- thallium silver technetium chloride TlAg2TcCl8 [P-1]: r2SCAN+rVV10 effective mass of electrons 3.20 m₀
- C14H14BrNO3 [P-1]: r2SCAN+rVV10 electron effective mass m_e* at 3° to [01−1] 1.3 m₀, electron effective mass m_e* at 12° to [111] 14 m₀, m_e* (25° from [100]) 32 m₀
- vanadium oxide V7O13 [P1]: r2SCAN+U vanadium 3d occupation number per atom 3.0, VBM-referenced center of mass of the occupied V 3d partial DOS -3.71 eV, oxygen 2p occupation number per atom 4.9, VBM-referenced center of mass of the occupied O 2p partial DOS -4.72 eV
- Mg-Ag-In compound Mg5AgIn6 [Immm]: r2SCAN ħω_p 8.11 eV, Fermi-surface rms average of v_F 12.7 ×10⁵ m/s, λ × ρ_0 9.98 ×10⁻¹⁶ Ω m², minimum unscreened plasma frequency 7.76 eV, maximum Drude plasma frequency 8.50 eV, resistivity–mean free path product along the best axis 9.25 ×10⁻¹⁶ Ω m²
- AuGeS [Amm2]: r2SCAN ε′(633 nm) 5.5, imaginary permittivity ε″ at 633 nm 3.5
- yttrium ruthenium oxide Y2RuO6 [P21/c]: r2SCAN hole effective mass along the b axis 5.0 m₀, hole mass 17° off [10−1] 9.7 m₀, hole mass 13° off [101] 26 m₀
- Sc-Mg-Ni compound Sc6MgNi5 [Cmmm]: r2SCAN NN Sc–Ni separation 2.67 angstrom, NN Sc–Mg separation 2.85 angstrom
- Mo-Cu-Ga compound Mo2CuGa5 [Cmmm]: r2SCAN average interband ε₂ between 800 and 2500 nm 10